Simulation summary

With r²SCAN, we obtain for an O vacancy with added H and F near the interface of Al2O3 on GaN(0001) (0.8 Å into the amorphous Al2O3 from interface 1, the Ga face, (0001), of GaN against Al2O3) (remark: one site in one model; a lower structure may be missing; not checked against measurements) a ΔE_rxn for passivation against H2 and F2 molecules at a mid-gap EF of GaN (negative exothermic) of -5.31 eV and a passivation reaction energy (negative if exothermic) from HF (Fermi level at mid-gap of GaN) of -2.50 eV. With HSE06, we obtain for an N vacancy with added H and F near the interface of Si3N4 on the polar faces of GaN (1.4 Å into the GaN from interface 1, the Ga face, (0001), of GaN against Si3N4) (remark: one site in one model; not checked against measurements) a ΔE_rxn for passivation against H2 and F2 molecules at a mid-gap EF of GaN (negative exothermic) of -4.16 eV and a passivation reaction energy (negative if exothermic) from HF (Fermi level at mid-gap of GaN) of -1.25 eV.